Computed values

Formula  Space group  System  Method  Remark  Result
α-quartz SiO2  P3221  Mg incorporated on the Si sublattice adjacent to N incorporated on the O sublattice (MgSi–NO), charge +1, spin 1, about C1 symmetry, nucleus: N with 1 O at 1.25 Å and 1 Si at 1.93 Å, part of the defect and with the most spin  r2SCAN on HSE06 geometries  in a test radical the isotropic part was over 25% off the all-electron value  isotropic part of the nitrogen-14 hyperfine tensor 65.5 MHz; dipolar hyperfine coupling T of ¹⁴N (A∥ = A_iso + 2T) -19.6 MHz
AlN  -  missing N atom (VN), charge +2, spin 1/2, about C3v symmetry, nucleus: N with 4 Al at 1.82 to 1.93 Å, 3.17 Å from the atom with the most spin, mean of 3 alike  DD-PBE0 on HSE06 geometries  -  isotropic part of the nitrogen-14 hyperfine tensor 2.40 MHz; dipolar hyperfine coupling T of ¹⁴N (A∥ = A_iso + 2T) 0.86 MHz; ¹⁴N quadrupole coupling constant e²qQ/h 0.33 MHz; spin density integrated over the atom's Voronoi cell 0.017 electrons
GaN  -  Fe incorporated on the Ga sublattice adjacent to a missing Ga atom (FeGa–VGa), charge -2, spin 3, about C1 symmetry, nucleus: N with 1 Fe at 1.84 Å and 2 Ga at 1.86 to 1.87 Å, 1.84 Å from the atom with the most spin  DD-PBE0 on HSE06 geometries  -  isotropic part of the nitrogen-14 hyperfine tensor 5.74 MHz; dipolar hyperfine coupling T of ¹⁴N (A∥ = A_iso + 2T) 1.23 MHz; spin density integrated over the atom's Voronoi cell 0.361 electrons
sinoite (Si2N2O)  -  missing N atom (VN), charge +2, spin 1/2, about C1 symmetry, nucleus: N with 3 Si at 1.68 to 1.75 Å, 3.21 Å from the atom with the most spin  PBEsol on HSE06 geometries  this charge is never the stable one  isotropic part of the nitrogen-14 hyperfine tensor 8.05 MHz; dipolar hyperfine coupling T of ¹⁴N (A∥ = A_iso + 2T) 5.08 MHz; ¹⁴N quadrupole coupling constant e²qQ/h -1.59 MHz; spin density integrated over the atom's Voronoi cell 0.096 electrons